Calculated properties

Crystal	Space group	Functional	Result
La2Os2Ge2C	C2/m	DFT (r2SCAN)	Ge 4s electron count per atom (filled states) 1.4; barycentre of the filled part of the Ge 4s band referenced to the Fermi energy -9.09 eV; Ge 4p electron count per atom (filled states) 2.8; barycentre of the filled part of the Ge 4p band referenced to the Fermi energy -3.23 eV; C 2p electron count per atom (filled states) 3.0; barycentre of the filled part of the C 2p band referenced to the Fermi energy -4.57 eV
Na3Pu2ZrS6	C2/m	DFT (r2SCAN)	volume magnetization μ0M 0.47 T; Fermi-level spin polarization 100 %
MgSiF6·6H2O	P21/c	r²SCAN+rVV10	F 2p electron count per atom (filled states) 5.6; VBM-referenced center of mass of the occupied F 2p partial DOS -2.97 eV
Rb2PbS2	P21/c	r²SCAN+rVV10	nearest-neighbour bond length d(Pb–S) 2.66 angstrom; nearest-neighbour bond length d(Rb–S) 3.27 angstrom
Sc3Mn3Al7Si5	P63/mmc	DFT (r2SCAN)	optical reflectivity R at 450 nm 52 %; optical reflectivity R at 550 nm 52 %; optical reflectivity R at 633 nm 54 %; optical reflectivity R at 650 nm 54 %
Pd9Pt2Au	P4/mmm	DFT (r2SCAN)	absolute local spin moment on Pd including SOC 0.21 Bohr magnetons; absolute local spin moment on Pt including SOC 0.21 Bohr magnetons; total spin moment (SOC included) 2.24 μB per formula unit
LaNb(PO4)2(SO4)	Cc	hybrid DFT (HSE06)	calculated minimum direct energy gap 4.02 eV; calculated band gap with SOC 4.01 eV
Ba6Sn2Ge	P-62m	DFT (r2SCAN)	interband contribution to ε2 at 0.5 eV 6.2; interband contribution to ε2 at 0.75 eV 4.4; interband contribution to ε2 at 1 eV 11; interband contribution to ε2 at 1.25 eV 18; interband contribution to ε2 at 1.5 eV 21; interband contribution to ε2 at 2 eV 14